Simulation summary

[MVS] monoclinic InHBr [C2/m, No. 12], (001) surface, 17.9-Å-thick slab: calculated direct band gap = 2.575 eV
[hybrid DFT (HSE06)] monoclinic ordered Ge0.4Si0.6 [C2/c, No. 15], (110) surface, d_slab = 9.3 Å, hydrogen termination: calculated direct band gap = 2.792 eV